Simulation summary

LiZnSbO4 (I-4, #82) | PBEsol+U | C33: 100.8 GPa | C44: 35.67 GPa | Voigt-Reuss-Hill Poisson ratio ν_VRH: 0.350
Ag2PbS3 (silver lead sulfide) (Cmc21, #36) | MS1 | atomic volume: 25.7 Å³/atom